Calculated properties

When the tungsten molybdenum chromium nitride WMo2CrN4 in P3m1 is calculated with LDA (remark: doubtful: it includes the strain energy of another functional's geometry), the formation energy is -0.79 eV per atom.
We ran PBEsol on the Ba-Au-Sn compound BaAuSn in P6_3/mmc and found that its formation energy is -0.69 eV per atom.
We ran RPA@r2SCAN on the Ir-Mg-Zn-Al compound Ir4MgZnAl2 in I4/mmm (remark: doubtful: it includes the strain energy of another functional's geometry) and found that its formation energy is -0.65 eV per atom.
When Na2CN2 in C2/m is calculated with rev-vdW-DF2 (remark: doubtful: it includes the strain energy of another functional's geometry), the formation energy is -0.55 eV per atom.
When Ag4TeS5 in I4/m is calculated with BEEF-vdW (remark: doubtful: it includes the strain energy of another functional's geometry), the formation energy is 0.00 eV per atom.
When the potassium rhodium fluoride KRhF6 in R-3m is calculated with SevenNet-l3i5 (machine-learned potential), the formation energy is -1.89 eV per atom.
When the Ta-In compound Ta3In in Pm-3n is calculated with SevenNet-0 (machine-learned potential), the formation energy is 0.11 eV per atom.
We ran r2SCAN on the tungsten molybdenum chromium carbide WMoCrC3 in P3m1 and found that its formation energy is -0.09 eV per atom.
We ran r2SCAN+SOC on In3AsS2 in Immm and found that its formation energy is -0.50 eV per atom.
When the barium iron rhodium phosphide BaFeRhP2 in I-4m2 is calculated with SevenNet-0 (machine-learned potential), the formation energy is -0.92 eV per atom.
When the Ti-V-Ga compound Ti4VGa5 in P4/mmm is calculated with SG4 (remark: doubtful: it includes the strain energy of another functional's geometry), the formation energy is -0.48 eV per atom.
We ran PET-MAD-S 1.6 (machine-learned potential) on In12C2P3N in P1 and found that its formation energy is 0.24 eV per atom.
We ran r2SCAN+rVV10 on a free-standing 2D crystal of ScSb5Se6Te3 in Cm (1L) (remark: doubtful: it includes the strain energy of another functional's geometry) and found that its formation energy is -0.45 eV per atom.
When the Mn-Pt-Cu-Al compound MnPtCuAl in F-43m is calculated with vdW-DF-cx (remark: doubtful: it includes the strain energy of another functional's geometry), the formation energy is -0.40 eV per atom.
We ran LDA on the strontium palladium phosphide SrPdP in P-6m2 (remark: doubtful: it includes the strain energy of another functional's geometry) and found that its formation energy is -1.05 eV per atom.
When Ba3TaNbCrO9 in P3m1 is calculated with OFR2 (remark: doubtful: it includes the strain energy of another functional's geometry), the formation energy is -2.96 eV per atom.